VMnMgTe3 (R3m); r2SCAN+rVV10; cell volume per atom: 26.6 Å³ per atom
ErCo2B2 (P-1); DFT-PBE; shear modulus μ: 78.4 GPa; Young's modulus E: 204 GPa